Computed values

| Formula | Space group | Theory | Formation energy from the elements [eV atom⁻¹] |
|---|---|---|---|
| orthorhombic SrCaNi2C2 | Fmmm | PBEsol | 0.08 |
| tetragonal Hf2NbC2N | I4mm | PBEsol | -1.19 |